Computed values

Within GGA-PBEsol, orthorhombic Ca2MgS3 (Immm, no. 71) is found to have an energy of formation of -1.9 eV per atom.

orthorhombic Y3Cu4Si3Ge (Imm2, no. 44) was studied in GGA-PBEsol, where its energy of formation equals -0.7 eV per atom.

Within vdW-DF-cx, Ru2PtCuAl2 (P4/mmm) (remark: doubtful: it includes the strain energy of another functional's geometry) is found to have an energy of formation of -0.4 eV per atom.

RbAu3Se2 (P-3m1) was studied in AM05, where its energy of formation equals -0.4 eV per atom.

Within r²SCAN+D3(BJ), monoclinic Hf2PtS2Te3Se (Cm, no. 8) is found to have an energy of formation of -1.0 eV per atom.

Within vdW-DF-C09, VWAl (P3m1) (remark: doubtful: it includes the strain energy of another functional's geometry) is found to have an energy of formation of -0.1 eV per atom.

tetragonal RbAuC2 (P4/mmm, no. 123) was studied in mBEEF (remark: doubtful: it includes the strain energy of another functional's geometry), where its energy of formation equals 0.0 eV per atom.

Within PET-OMat-S (machine-learned potential), Sc4BiS3 (Pmmm) is found to have an energy of formation of -1.5 eV per atom.

Within GGA-PBEsol, tetragonal Pt2AgZn2 (P4/mbm, no. 127) is found to have an energy of formation of -0.4 eV per atom.

monoclinic Hg2Ge2P3As (C2, no. 5) was studied in HSE, where its energy of formation equals 0.0 eV per atom.

Within GGA-PBEsol, orthorhombic Fe2CoNi3 (Cmmm, no. 65) is found to have an energy of formation of -0.1 eV per atom.

Within r²SCAN, orthorhombic Ti3GeC (Cmcm, no. 63) is found to have an energy of formation of -0.9 eV per atom.

Within PET-OMAD-S (machine-learned potential), Cd2Al8As7PS2 (Pm) is found to have an energy of formation of -0.5 eV per atom.

Within rMS-RPBEl, tetragonal Ti2NbRh3 (P4/mmm, no. 123) (remark: doubtful: it includes the strain energy of another functional's geometry) is found to have an energy of formation of -0.7 eV per atom.

AuCu3-type UIr3 was studied in GGA-PBEsol, where its energy of formation equals -0.6 eV per atom.

tetragonal HfGeTe (P4/nmm, no. 129) was studied in SevenNet-l3i5 (machine-learned potential), where its energy of formation equals -0.7 eV per atom.